Task: estimate the DD-r2SCAN result for a N-for-O substitution (N$_\text{O}$) in monoclinic HfO$_{2}$ (on the O site with 3 Hf neighbours at a mean 2.08 Å, net spin 0 μB at charge +3 and 1 μB at charge +2, in a metastable form at charge +3) (remark: one charge is never the lowest (negative U); a lower electronic state was found; such values missed their lab check).
Answer: vertical emission energy if radiative (electron capture at charge +3) 4.37 eV